r²SCAN predicts that Co2Ni4Si3 (Pnma) (substrate: Fe(110)) has an in-plane strain for the best simple epitaxial match to the iron (110) substrate of 18.2 % and a minimum matching area on Fe(110) within 2% lattice mismatch of 35 Å².